DFT results

Q: What does r2SCAN+rVV10 give for the reaction Ge-Se + NH3 → Ge-NH2 + H-Se of one molecule with one Ge-Se bond in non-crystalline GeSe2 (in the cleavage product of an individual 2.4 Å Ge–Se bond chosen for a low-lying transition state, target Ge bearing 4 Se, departing Se shared by 2 Ge, bridging angle 79°) (remark: a learned potential made the glass)?
A: The Bader atomic charge Q of the attacked germanium centre is 1.30 e, the net Bader charge on the departing Se is -0.12 e, the net Bader charge on the reacting molecule's N is -1.32 e and the QTAIM charge of the transferred H atom is -0.08 e.

Task: estimate the r2SCAN+rVV10 result for the reaction Ge-S + NH3 → Ge-NH2 + H-S of one molecule with one Ge-S bond in non-crystalline GeS2 (at the saddle point, site: 2.42 Å Ge–S bond selected for low product energy, Ge coordinated by 2 S, leaving S by 2 Ge, angle to the bond 89°) (remark: a learned potential made the glass; the highest of 2 saddles).
Answer: Bader atomic charge Q of the attacked germanium centre 1.03 e, net Bader charge on the departing S -0.31 e, net Bader charge on the reacting molecule's N -1.38 e and QTAIM charge of the transferred H atom 0.01 e